DFT results

We ran DFT-r2SCAN on Rb6(TeO3)TeF2 (No. 8) and found that its calculated Kane energy of the transition across the least direct gap is 0.38 eV.